Si in place of one Ta atom 3.3 Å below the N-terminated ε-TaN(10-11) surface was studied in rev-vdW-DF2 (remark: this method missed its lab check on pure metals), where its substitution energy of Si for Ta relative to bulk Si and bulk Ta equals 2.60 eV.